First-principles data

When a silicon substitutional on boron in cubic BAs [F-43m, no. 216] is calculated with DD-RSH-CAM (remark: a further charge may be stable; this method missed its lab check), the highest stable charge is 1 e and the lowest stable charge is 0.00 e.

When gaseous Cu2(C10H19N2)2 in the saturated vapor over solid Cu2(C10H19N2)2 (C10H19N2 has SMILES CC(C)(C)N=C1CCC(C)(C)[N-]1) (molecular crystal, space group P21/c, 2 formula units per primitive cell) is calculated with r²SCAN+rVV10//rev-vdW-DF2 (remark: the same calculation in rev-vdW-DF2 missed its lab check on differences between like compounds; melting and decomposition are ignored; a very soft mode may overstate the entropy and pressure), the mole fraction (at the temperature where the vapor pressure is 1 Torr) is 1.

We ran DFT (r2SCAN) on Nb impurity at the bcc-Mo Σ19(116)[1-10] STGB (one solute atom per 0.61 nm²) (remark: only its sign was checked against measurements) and found that its Rice-Wang change in the work of separation per solute atom (negative if embrittling) (solute left where the cleavage finds it) is 0.35 eV and its change in the work of separation per area (solute left where the cleavage finds it) is 0.09 J/m².

We ran DD-r²SCAN on a zirconium vacancy adjacent to hydrogen in an interstitial position in zircon-type ZrSiO4 (in its lowest form at each charge) (remark: not checked against measurements) and found that its relaxation volume (charge -3, Fermi level at the valence band top) is 8.7 Å³, its relaxation volume (charge -3, Fermi level at the conduction band bottom) is -4.2 Å³, its slope of the formation energy with tensile biaxial strain in the (001) plane (charge -3, Fermi level at the valence band top) is -77 meV/%, its slope of the formation energy with tensile strain under uniaxial stress along [100] (charge -3, Fermi level at the valence band top, minimum over orientations) is -44 meV/% and its slope of the formation energy with tensile strain under uniaxial stress along [100] (charge -3, Fermi level at the valence band top, maximum over orientations) is -29 meV/%.

When In_Sn in free-standing puckered monolayer SnS is calculated with rev-vdW-DF2 (remark: not checked against measurements), the formation energy when neutral (from solid In and α-Sn) is 0.59 eV.

When intact adsorbed SiMe3F on clean Ru(0001) (coverage 0.99 per nm²) is calculated with r²SCAN on r²SCAN+rVV10 geometries (remark: at best metastable, as a reacted form is lower), the work function with the adsorbate is 4.04 eV.

We ran PBEsol ΔSCF on r²SCAN+rVV10 geometries on a surface Si atom (bonded to 3 O, and to S of the adsorbate; 1.4 Å below the adsorbate-free surface's top heavy atom) beside reacted atomic S (turned into HOS (with OH from the slab, on Si)) on (101) surface of α-cristobalite SiO2 with a single-silanol density of 4.9 nm⁻² (coverage 0.61 per nm²) (remark: its lab check passed, but had no case like this; other products may be lower) and found that its core-level Si 2p3/2 binding energy (from the vacuum level of the adsorbate-free surface, calibrated to one measured line) is 108.06 eV and its core-level Si 2p3/2 binding-energy shift (relative to the substrate's own line) is -0.34 eV.

We ran HSE06 on r²SCAN geometries on an O atom (bonded to 2 In and 2 Zn; 3.53 Å from the defect) at interstitial H (charge -1; as a hydroxyl; nearest metals Zn at 2.3 Å, In at 2.4 Å, Zn at 2.4 Å, Zn at 2.5 Å and Zn at 2.8 Å) in InGaZnO4 with an amorphous structure (remark: such values missed their lab check; a learned potential made the glass; it may ionize in a larger cell; metals trap two of the electrons, and in HSE06 such forms are almost never as stable as charge +1; includes a lasting rearrangement of the glass) and found that its quadrupole coupling C_Q of ¹⁷O is -2.73 MHz.

When a neutral N atom interacting with a neutral Pd atom in vacuum (lowest electronic state found, head-on collision, by centre-of-mass energy) is calculated with scalar-relativistic CCSD(T) (remark: not checked against measurements), the distance of closest approach (at 1000 eV) is 0.4309 Å and the distance of closest approach (at 3000 eV) is 0.2793 Å.

When an isolated pair of neutral Li and Lu atoms (lowest electronic state found, the interaction energy over the bare nuclei's repulsion) is calculated with scalar-relativistic r²SCAN (remark: not checked against measurements), the screening function (1.5 Å apart) is 0.00223, the screening function (1.6 Å apart) is 0.00166, the screening function (1.8 Å apart) is 0.000886, the screening function (2 Å apart) is 0.000365, the screening function (2.2 Å apart) is 1.63e-05 and the screening function (2.4 Å apart) is -0.000186.

We ran r²SCAN + T-matrix and Boltzmann transport on C on Ga's site in zinc-blende GaSb [F-43m] (charge +1, no free-carrier scattering, 1e20 defects/cm³) (remark: this method missed its lab check on dopants that give free carriers; the defect's scattering is probably a little low) and found that its lattice thermal conductivity at 300 K (with only the defect's force-constant change) is 26.8 W/(m K).

When the gas-phase reaction Hf(CH3)2Cp2 + Si(OH)(CH3)(OSiH3)2 → Hf(OSi(CH3)(OSiH3)2)(CH3)Cp2 + CH4 (second reactant: a molecular model of a silanol beside a methyl; surface modeled: a low-k organosilicate) is calculated with PBE0-D3(BJ)//ωB97X-D3(BJ) (remark: not checked against measurements), the activation enthalpy at 298 K (from separated reactants, singlet path) is -3.2 kJ/mol.

We ran r²SCAN-D4//ωB97X-D3(BJ) on the gas-phase bond fission of CF3Br yielding CF2Br + F (remark: not checked against measurements) and found that its bond dissociation energy at 0 K is 5.05 eV.

When the etch step *HfF5 + HCl(g) → *HfF5-Cl + H (on 1 F) (HCl splitting its H-Cl bond) on fluorinated monoclinic HfO2(-111), with 18.3 F per nm² (1.31 nm² cell) is calculated with RPBE//r²SCAN+rVV10 (remark: not checked against measurements; the surface is metastable, as it has a lower form), the activation barrier (from the adsorbed state) is 0.86 eV, the transition-state energy (relative to the separated reactants) is 1.13 eV and the overall barrier (largest rise from any state to a later one) is 1.13 eV.

We ran RPBE ΔSCF on r²SCAN+rVV10 geometries on a surface Ti atom (bonded to H and 7 Si, and to C and Ga of the adsorbate; level with the adsorbate-free surface's top heavy atom) beside reacted GaMe3 (split into C2H6Ga (on Si and Ti) and CH3 (on Si and Ti)) on bare C54-TiSi2(001) (coverage 0.64 per nm²) (remark: its lab check passed, but had no case like this; the thin slab distorts; the surface is metastable, as it has a lower form; its calibration, in a metal, may not carry over; other products may be lower) and found that its core-level Ti 2p3/2 binding energy (from the Fermi level, calibrated to one measured line) is 453.85 eV.

We ran transition-state theory on ωB97M-V//r²SCAN+rVV10 on the reaction O-H* + MoO2Br2 → O-MoO2Br* + HBr on amorphous MoO3 with 4.1 OH per nm² (a model of molybdenum's native oxide) (1.46 nm² cell, gas at 10 Pa) (remark: r2SCAN+rVV10 missed its lab check on sticking probabilities; an upper limit; from a constrained structure, not a true saddle; one patch of a glass that a learned potential made; with estimated vibrations) and found that its log10 of the net rate per site in s⁻¹, ignoring competing reactions (150 °C) is -5.7, its log10 of the net rate per site in s⁻¹, ignoring competing reactions (250 °C) is -4.8, its log10 of the net rate per site in s⁻¹, ignoring competing reactions (350 °C) is -4.2 and its log10 of the net rate per site in s⁻¹, ignoring competing reactions (450 °C) is -3.7.

When an Al atom (bonded to 5 O at 1.81 to 1.98 Å; 2.3 Å into the amorphous Al2O3 from the interface) in a stack of o-Hf0.5Zr0.5O2(100) on a-Al2O3 is calculated with hybrid DFT (HSE06) (remark: one small model of the interface; the alloy is an ordered stand-in), the intrinsic-atomic-orbital (IAO) charge of Al (ground state) is 1.32 e.

When HCl on wurtzite ZnO(0001) fluorinated with 5.6 nm⁻² bridging F (coverage 0.92 per nm², reacted: split into Cl (on Zn) and H (on O), 1 Cl-H bond opened) is calculated with r²SCAN+rVV10 (remark: the slab has an unscreened polarization field), the nonlocal dispersion term of the adsorption energy is -0.17 eV.

When Al(EtCp)Cl2 adsorbed on Al-terminated RuAl(100) is calculated with RPBE//rev-vdW-DF2 (remark: the same calculation in rev-vdW-DF2 missed its lab check), the adsorption energy (negative if bound) is -0.91 eV and the formation energy (against Al(s), CH4(g), HCl(g) and H2(g)) is 5.00 eV.

When an O vacancy with added H and F near the interface of amorphous HfO2 on amorphous In3GaZn2O8 (0.1 Å into the amorphous HfO2 from interface 1) is calculated with hybrid DFT (HSE06) (remark: one site in one model; a lower structure may be missing; not checked against measurements), the passivation reaction energy (negative if exothermic) exchanging atoms with H2 molecules and F2 molecules (Fermi level at mid-gap of amorphous In3GaZn2O8) is -4.17 eV and the passivation reaction energy (negative if exothermic) from HF (Fermi level at mid-gap of amorphous In3GaZn2O8) is -1.27 eV.

When an isolated pair of neutral Zn and Zr atoms (lowest electronic state found, classical scattering by the repulsive part of the potential, by centre-of-mass energy) is calculated with scalar-relativistic MP2 (remark: not checked against measurements; less sure, as one determinant describes the pair poorly), the momentum-transfer cross section (at 100 eV) is 4.07 Å², the momentum-transfer cross section (at 300 eV) is 2.50 Å², the momentum-transfer cross section (at 1000 eV) is 1.40 Å² and the momentum-transfer cross section (at 3000 eV) is 0.747 Å².

When the gas-phase dissociative ionization e⁻ + BCl3(NHMe2) → BCl3⁺ + HNMe2 + 2 e⁻ is calculated with r²SCAN-D4//ωB97X-D3(BJ) (remark: not checked against measurements), the thermochemical threshold energy at 0 K is 12.43 eV.

We ran RPBE//rev-vdW-DF2 on CH2C on O-precovered Ir(111) (7.8 O/nm²) (1.03 nm² cell) (remark: the same calculation in rev-vdW-DF2 missed its lab check on clean surfaces) and found that its formation energy (against CH4(g) and H2(g)) is 3.23 eV and its change in adsorption energy from the clean surface (positive if weaker) is 1.14 eV.

We ran hybrid DFT (HSE06) on one added water molecule (whole or as two hydroxyls) in amorphous In-Ga oxide (In:Ga = 3:1) (at a site beside a void where it rests at charge 0 as two hydroxyls, with O bonded to In at 2.17 Å, In at 2.21 Å, In at 2.23 Å, and O bonded to Ga at 1.86 Å, Ga at 2.17 Å, Fermi level at the conduction band minimum, against water vapour) (remark: a learned potential made the glass; not checked against measurements, and a related check on crystals missed; without dispersion; one site in one model) and found that its formation energy (charge 0) is -0.41 eV.

We ran optB88-vdW//r²SCAN+rVV10 on the reaction [C5H7O2]* + Mo(NtBu)2(NMe2)2 → NMe2* + [C5H7O2]Mo(NtBu)2(NMe2)* (Mo(NtBu)2(NMe2)2 = bis(tert-butylimido)bis(dimethylamido)molybdenum) at a full inhibitor layer of acetylacetone (enol) (bound by Hacac → C5H7O2* + ½ H2; 2.7 per nm²) on bare W(110) (1.48 nm² cell) (remark: not checked against measurements; a higher saddle may lie on the way) and found that its transition-state energy (relative to the separated reactants) is 2.85 eV and its activation barrier (from the adsorbed state) is 3.93 eV.

When tantalum hopping between interstitial positions in Si3 Ti5 [P63/mcm, no. 193] is calculated with RPBE on r²SCAN geometries (remark: not checked against measurements), the migration barrier (along [001]) is 1.17 eV, the upper bound on the migration barrier (in all three dimensions) is 3.08 eV, the solution energy at the highest saddle (against bulk Ta) is 4.04 eV, the energy of the true interstitial above the lowest form, where it takes a host atom's site is 0.45 eV and the migration barrier as a true interstitial, never resting on a host atom's site is 0.73 eV.

We ran ωB97X-D3(BJ) on the bimolecular gas-phase exchange Nb(CH3O)5 + SiH2Cl2 → Nb(CH3O)4Cl + SiH2ClOCH3 and found that its transition-state entropy at 298 K and 1 bar (relative to the separated reactants, singlet path, step 2 of 2) is -209.5 J/(mol K) and its zero-point contribution to the transition-state enthalpy (relative to the separated reactants, singlet path, step 2 of 2) is 8.4 kJ/mol.

We ran DFT-PBEsol on a single Pt atom adsorbed on Ti(0001) (remark: the same calculation in r2SCAN+rVV10 missed its lab check on metal adatoms; the program warned about an electronic state) and found that its adsorption energy from the free atom (negative if bound) is -7.909 eV.

When a Ga atom (neighbours O at 1.85, 1.90, 1.93, 1.94 and 2.02 Å; nearest metal In at 3.02 Å; 2.66 Å from the defect) at interstitial H (charge 0; as H on metal; nearest metals In at 2.1 Å, Ga at 2.7 Å, In at 2.8 Å, In at 3.2 Å and Ga at 3.2 Å) in amorphous In-Ga oxide (In:Ga = 2:1) is calculated with HSE06 on r²SCAN geometries (remark: a learned potential made the glass; the structure isn't a minimum in HSE06; this method's Ga and In couplings were 30 to 70% too small in two measured radicals; the isotropic part lacks core polarization; this form is never the stable one in HSE06), the isotropic ⁶⁹Ga hyperfine coupling is -35.3 MHz, the principal ⁶⁹Ga hyperfine value (smallest in size) is -34.3 MHz, the principal ⁶⁹Ga hyperfine value (middle in size) is -35.3 MHz and the principal ⁶⁹Ga hyperfine value (largest in size) is -36.4 MHz.

We ran detailed balance with unit sticking on r²SCAN+rVV10//rev-vdW-DF2 on Ni(111) with adsorbed HCOOH (remark: the same calculation in rev-vdW-DF2 missed its lab check on binding energies) and found that its log10 of the desorption rate constant in s⁻¹ (200 °C) is 7.8, its log10 of the desorption rate constant in s⁻¹ (300 °C) is 9.3 and its log10 of the desorption rate constant in s⁻¹ (400 °C) is 10.2.

When the reaction Ni(CH3CH(CH3)NCHCHNC(CH3)CH3)(iPr-dad)* → Ni(iPr-dad)* + CH3CH(CH3)NCHCHNC(CH3)CH3* on Al/Ni-terminated NiAl(110) (iPr-dad: 1,4-diisopropyl-1,4-diazabutadiene) is calculated with optB88-vdW//rev-vdW-DF2 (remark: this method puts whole depositions too far uphill), the reaction energy (each species adsorbed separately) is -0.35 eV.

We ran r²SCAN+rVV10 on wurtzite Al0.67Sc0.33N with substitutional Mg (8.33% of cations) and substitutional O (8.33% of anions) (stress-free, one quasi-random Al28Sc16Mg4N44O4 cell, single domain) (remark: not checked against measurements) and found that its elastic constant C11 is 294 GPa, its elastic constant C12 is 151 GPa, its elastic constant C13 is 132 GPa, its elastic constant C33 is 179 GPa and its elastic constant C44 is 103 GPa.